In4AlAs5 [I-4m2], -2.4% uniaxial strain along [100]
functional: r²SCAN
strain energy per atom: 4.404 meV atom⁻¹
uniaxial stress (+ tensile, − compressive): -2.142 GPa

tantalum pentoxide [Cmmm], -1% equibiaxial strain in (100)
functional: PBEsol
longest Ta bond length in the first coordination shell: 2.179 angstrom
strain along the (100) plane normal: 0.693 %

K₂PtC₂ [P3̄m1]
functional: TPSS
calculated bandgap: 1.0 eV

ordered BeSe₀.₇₅S₀.₂₅ [P4̄3m], -1% equibiaxial strain in (111)
functional: LDA
remark: doubtful; without LO-TO splitting
ω_max(Γ): 680 1/cm